With DFT-HSE06, we obtain for Cd5HgS3TeSe2 in Cm (remark: doubtful: it includes the strain energy of another functional's geometry) an energy of mixing from Cd5HgS3Te3 and Cd5HgS3Se3 in the Cm structure of 9.505 meV/atom.
With DFT-PBEsol, we obtain for Cd₅HgS₃Te₂Se in Cm, No. 8 an energy of mixing from Cd5HgS3Te3 and Cd5HgS3Se3 in the Cm structure of -4.326 meV/atom.